DFT results

crystal & theory & remark & ΔE$_f$ [eV] \\
\hline
threefold F beside Ti in HfO2 at Δμ(O) = −4 eV & VASP (HSE06 single points, Freysoldt) & Fermi level 2 eV below the conduction edge & -1.18 \\